First-principles data

Formula; Symmetry; System; Method; Remark; Result
zircon-type hafnium(IV) silicate; -; La(Hf)-N(O), minimum-energy configuration at every charge state; HSE06 hybrid DFT; "the pair may not be bound; the supercell may bias an open shell's anisotropy; not checked against measurements"; "lowest principal value of the elastic dipole (positive if it expands the crystal) (charge -1, Fermi level at the valence band top) 26.9 eV; middle principal value of the elastic dipole (positive if it expands the crystal) (charge -1, Fermi level at the valence band top) 29.2 eV; highest principal value of the elastic dipole (positive if it expands the crystal) (charge -1, Fermi level at the valence band top) 31.5 eV"
alpha-aluminum(III) oxide; -; Ga(Al)-Y(Al), minimum-energy configuration at every charge state; DD-r²SCAN; not checked against measurements; "lowest principal value of the elastic dipole (positive if it expands the crystal) (charge -2, Fermi level at the valence band top) 32.8 eV; middle principal value of the elastic dipole (positive if it expands the crystal) (charge -2, Fermi level at the valence band top) 61.0 eV; highest principal value of the elastic dipole (positive if it expands the crystal) (charge -2, Fermi level at the valence band top) 61.0 eV"
cubic yttrium sesquioxide; -; Ca(Y)-Hf(Y), minimum-energy configuration at every charge state; HSE06 hybrid DFT; "the supercell may bias an open shell's anisotropy; not checked against measurements"; "lowest principal value of the elastic dipole (positive if it expands the crystal) (charge +1, Fermi level at the valence band top) -6.5 eV; middle principal value of the elastic dipole (positive if it expands the crystal) (charge +1, Fermi level at the valence band top) -3.6 eV; highest principal value of the elastic dipole (positive if it expands the crystal) (charge +1, Fermi level at the valence band top) -2.2 eV"
4H-carborundum; P63mc, no. 186; Be(Si)-P(C), minimum-energy configuration at every charge state; r2SCAN meta-GGA; "the spin is unsure; not checked against measurements"; "lowest principal value of the elastic dipole (positive if it expands the crystal) (charge +1, Fermi level at the valence band top) 0.2 eV; middle principal value of the elastic dipole (positive if it expands the crystal) (charge +1, Fermi level at the valence band top) 14.3 eV; highest principal value of the elastic dipole (positive if it expands the crystal) (charge +1, Fermi level at the valence band top) 17.7 eV"
boron nitride; F-43m, no. 216; Ta(i) center, ground-state configuration along the migration path; r2SCAN meta-GGA; not checked against measurements; "lowest principal value of the elastic dipole (positive if it expands the crystal) (charge +2, Fermi level at the valence band top) 44.0 eV; middle principal value of the elastic dipole (positive if it expands the crystal) (charge +2, Fermi level at the valence band top) 59.3 eV; highest principal value of the elastic dipole (positive if it expands the crystal) (charge +2, Fermi level at the valence band top) 87.1 eV"
elemental silicon; -; Au(Si)-Na(i), minimum-energy configuration at every charge state; DD-r²SCAN; -; "lowest principal value of the elastic dipole (positive if it expands the crystal) (charge -1, Fermi level at the valence band top) 5.1 eV; middle principal value of the elastic dipole (positive if it expands the crystal) (charge -1, Fermi level at the valence band top) 12.8 eV; highest principal value of the elastic dipole (positive if it expands the crystal) (charge -1, Fermi level at the valence band top) 13.9 eV"
rhombohedral LaAlO3; R-3c; Hf on Al's site next to Sr on La's site, in its lowest form at each charge; HSEsol; "rough, as the host's stress is far from linear; not checked against measurements"; "lowest principal value of the elastic dipole (positive if it expands the crystal) (charge 0) 19.2 eV; middle principal value of the elastic dipole (positive if it expands the crystal) (charge 0) 20.3 eV; highest principal value of the elastic dipole (positive if it expands the crystal) (charge 0) 21.5 eV"
bixbyite diindium trioxide; Ia-3, no. 206; N(O)-Sn(In), minimum-energy configuration at every charge state; DD-r²SCAN; not checked against measurements; "lowest principal value of the elastic dipole (positive if it expands the crystal) (charge 0) -0.8 eV; middle principal value of the elastic dipole (positive if it expands the crystal) (charge 0) -0.7 eV; highest principal value of the elastic dipole (positive if it expands the crystal) (charge 0) 0.5 eV"
hafnium zirconate; Pc, no. 7; Sr(Hf)-Ti(Hf), alloy with ordered site occupancies, energetically preferred defect structure taken separately for each charge; DD-r²SCAN; "the pair may not be bound; the supercell may bias an open shell's anisotropy; not checked against measurements"; "lowest principal value of the elastic dipole (positive if it expands the crystal) (charge -3, Fermi level at the valence band top) 14.8 eV; middle principal value of the elastic dipole (positive if it expands the crystal) (charge -3, Fermi level at the valence band top) 22.1 eV; highest principal value of the elastic dipole (positive if it expands the crystal) (charge -3, Fermi level at the valence band top) 30.8 eV"
wurtzite BeO; P63mc; interstitial Pd, in the lowest form on its migration path; DFT (PBEsol); not checked against measurements; "lowest principal value of the elastic dipole (positive if it expands the crystal) (charge 0) 24.0 eV; middle principal value of the elastic dipole (positive if it expands the crystal) (charge 0) 29.7 eV; highest principal value of the elastic dipole (positive if it expands the crystal) (charge 0) 38.0 eV"
beta-Ga2O3; C2/m; Li on Ga's site next to S on O's site, in its lowest form at each charge; DD-r²SCAN; not checked against measurements; "lowest principal value of the elastic dipole (positive if it expands the crystal) (charge -2, Fermi level at the valence band top) 10.1 eV; middle principal value of the elastic dipole (positive if it expands the crystal) (charge -2, Fermi level at the valence band top) 14.2 eV; highest principal value of the elastic dipole (positive if it expands the crystal) (charge -2, Fermi level at the valence band top) 16.4 eV"
magnesium monoxide; -; Fe(i) center, ground-state configuration along the migration path; DFT (PBEsol); "a rival form or path lies close; the supercell may bias an open shell's anisotropy; not checked against measurements"; "lowest principal value of the elastic dipole (positive if it expands the crystal) (charge +2, Fermi level at the valence band top) 15.3 eV; middle principal value of the elastic dipole (positive if it expands the crystal) (charge +2, Fermi level at the valence band top) 28.2 eV; highest principal value of the elastic dipole (positive if it expands the crystal) (charge +2, Fermi level at the valence band top) 32.0 eV"
CuAu-I ordered GaInAs2; P-4m2, no. 115; Te(As)-V(In), alloy with ordered site occupancies, energetically preferred defect structure taken separately for each charge; HSE06 hybrid DFT; not checked against measurements; "lowest principal value of the elastic dipole (positive if it expands the crystal) (charge -2, Fermi level at the valence band top) -9.0 eV; middle principal value of the elastic dipole (positive if it expands the crystal) (charge -2, Fermi level at the valence band top) -7.7 eV; highest principal value of the elastic dipole (positive if it expands the crystal) (charge -2, Fermi level at the valence band top) -1.4 eV"
gallium mononitride; -; As(N)-Li(i), minimum-energy configuration at every charge state; r2SCAN meta-GGA; "the pair may not be bound; not checked against measurements"; "lowest principal value of the elastic dipole (positive if it expands the crystal) (charge +2, Fermi level at the valence band top) 25.7 eV; middle principal value of the elastic dipole (positive if it expands the crystal) (charge +2, Fermi level at the valence band top) 27.1 eV; highest principal value of the elastic dipole (positive if it expands the crystal) (charge +2, Fermi level at the valence band top) 30.9 eV"
m-hafnium(IV) oxide; -; Sn(Hf)-Y(Hf), minimum-energy configuration at every charge state; DD-r²SCAN; "the supercell may bias an open shell's anisotropy; not checked against measurements"; "lowest principal value of the elastic dipole (positive if it expands the crystal) (charge +1, Fermi level at the valence band top) 4.0 eV; middle principal value of the elastic dipole (positive if it expands the crystal) (charge +1, Fermi level at the valence band top) 16.5 eV; highest principal value of the elastic dipole (positive if it expands the crystal) (charge +1, Fermi level at the valence band top) 19.8 eV"
α-quartz SiO2; P3221; C on O's site next to Ge on Si's site, in its lowest form at each charge; HSE06 hybrid DFT; not checked against measurements; "lowest principal value of the elastic dipole (positive if it expands the crystal) (charge -2, Fermi level at the valence band top) -2.8 eV; middle principal value of the elastic dipole (positive if it expands the crystal) (charge -2, Fermi level at the valence band top) 1.7 eV; highest principal value of the elastic dipole (positive if it expands the crystal) (charge -2, Fermi level at the valence band top) 6.0 eV"
gallium monoarsenide; -; Si(As)-V(Ga), minimum-energy configuration at every charge state; r2SCAN meta-GGA; the pair may not be bound; "lowest principal value of the elastic dipole (positive if it expands the crystal) (charge -3, Fermi level at the valence band top) -9.8 eV; middle principal value of the elastic dipole (positive if it expands the crystal) (charge -3, Fermi level at the valence band top) -3.8 eV; highest principal value of the elastic dipole (positive if it expands the crystal) (charge -3, Fermi level at the valence band top) -3.8 eV"
m-zirconium(IV) oxide; -; Al(Zr)-Cl(O), minimum-energy configuration at every charge state; r2SCAN meta-GGA; not checked against measurements; "lowest principal value of the elastic dipole (positive if it expands the crystal) (charge 0) -5.2 eV; middle principal value of the elastic dipole (positive if it expands the crystal) (charge 0) 6.4 eV; highest principal value of the elastic dipole (positive if it expands the crystal) (charge 0) 14.0 eV"
rutile germanium(IV) oxide; P42/mnm, no. 136; Ca(i) center, ground-state configuration along the migration path; HSE06 hybrid DFT; "a rival form or path lies close; not checked against measurements"; "lowest principal value of the elastic dipole (positive if it expands the crystal) (charge +2, Fermi level at the valence band top) 29.1 eV; middle principal value of the elastic dipole (positive if it expands the crystal) (charge +2, Fermi level at the valence band top) 36.6 eV; highest principal value of the elastic dipole (positive if it expands the crystal) (charge +2, Fermi level at the valence band top) 49.7 eV"
carbon; Fd-3m, no. 227; As(C)-C(i), minimum-energy configuration at every charge state; r2SCAN meta-GGA; -; "lowest principal value of the elastic dipole (positive if it expands the crystal) (charge 0) 35.5 eV; middle principal value of the elastic dipole (positive if it expands the crystal) (charge 0) 47.9 eV; highest principal value of the elastic dipole (positive if it expands the crystal) (charge 0) 96.0 eV"
tetragonal rutile tin(IV) oxide; -; In(Sn)-Sb(Sn), minimum-energy configuration at every charge state; HSEsol; "the supercell may bias an open shell's anisotropy; not checked against measurements"; "lowest principal value of the elastic dipole (positive if it expands the crystal) (charge +1, Fermi level at the valence band top) -2.3 eV; middle principal value of the elastic dipole (positive if it expands the crystal) (charge +1, Fermi level at the valence band top) 3.9 eV; highest principal value of the elastic dipole (positive if it expands the crystal) (charge +1, Fermi level at the valence band top) 7.4 eV"
zinc-blende InP; F-43m; Sn on In's site next to a vacancy of P, in its lowest form at each charge; r2SCAN meta-GGA; -; "lowest principal value of the elastic dipole (positive if it expands the crystal) (charge +2, Fermi level at the valence band top) 2.6 eV; middle principal value of the elastic dipole (positive if it expands the crystal) (charge +2, Fermi level at the valence band top) 2.9 eV; highest principal value of the elastic dipole (positive if it expands the crystal) (charge +2, Fermi level at the valence band top) 2.9 eV"
calcium difluoride; Fm-3m, no. 225; Na(Ca)-Y(Ca), minimum-energy configuration at every charge state; DD-r²SCAN; "the supercell may bias an open shell's anisotropy; not checked against measurements"; "lowest principal value of the elastic dipole (positive if it expands the crystal) (charge +1, Fermi level at the valence band top) -2.3 eV; middle principal value of the elastic dipole (positive if it expands the crystal) (charge +1, Fermi level at the valence band top) 1.9 eV; highest principal value of the elastic dipole (positive if it expands the crystal) (charge +1, Fermi level at the valence band top) 2.9 eV"
germanium; -; In(Ge)-S(Ge), minimum-energy configuration at every charge state; r2SCAN meta-GGA; -; "lowest principal value of the elastic dipole (positive if it expands the crystal) (charge +1, Fermi level at the valence band top) 4.3 eV; middle principal value of the elastic dipole (positive if it expands the crystal) (charge +1, Fermi level at the valence band top) 5.8 eV; highest principal value of the elastic dipole (positive if it expands the crystal) (charge +1, Fermi level at the valence band top) 5.8 eV"
zinc monoxide; -; Sn(Zn)-V(O), minimum-energy configuration at every charge state; r2SCAN meta-GGA; not checked against measurements; "lowest principal value of the elastic dipole (positive if it expands the crystal) (charge +2, Fermi level at the valence band top) 8.7 eV; middle principal value of the elastic dipole (positive if it expands the crystal) (charge +2, Fermi level at the valence band top) 10.5 eV; highest principal value of the elastic dipole (positive if it expands the crystal) (charge +2, Fermi level at the valence band top) 11.1 eV"
aluminium nitride; -; C(N)-Mg(Al), minimum-energy configuration at every charge state; r2SCAN meta-GGA; "the spin is unsure; not checked against measurements"; "lowest principal value of the elastic dipole (positive if it expands the crystal) (charge 0) 6.9 eV; middle principal value of the elastic dipole (positive if it expands the crystal) (charge 0) 10.5 eV; highest principal value of the elastic dipole (positive if it expands the crystal) (charge 0) 17.1 eV"